First-principles data

We ran r²SCAN+rVV10 on the reaction Si-C + H2 → Si-H + H-C of one molecule with one Si-C bond in amorphous organosilica (SiCOH) with a quarter of its siloxane linkages replaced by Si-CH₂-Si (represented by Si₃₂C₁₆O₄₈H₃₂) (cleavage product of one typical scissile bond (1.88 Å), from attack at Si bearing 2 O and 2 C, leaving-group C attached to 2 H and 2 Si at 107°, 108° and 118° to the original bond) (remark: the glass is a bond-switching model) and found that its Bader charge of the attacked Si is 3.01 e, its Bader charge of the leaving C is -0.76 e, its Bader charge of the molecule's attacking H is -0.67 e and its Bader charge of the transferred H is 0.01 e.
When the reaction Si-CH3 + HF → Si-F + CH4 of one molecule with one Si-CH3 bond in low-k organosilicate glass (SiCOH) with a 1:3 CH3:Si ratio (Si₃₀C₁₀O₅₅H₃₀ supercell) (one bond picked for low TS energy, initial length 1.83 Å, attacked Si coordination: 3 O + 1 C, leaving C coordination: 3 H + 1 Si (109°, 111°, 113° to the bond), values for the product) is calculated with r²SCAN+rVV10 (remark: the glass is a bond-switching model), the Bader charge of the attacked Si is 3.28 e and the Bader charge of the molecule's F is -0.84 e.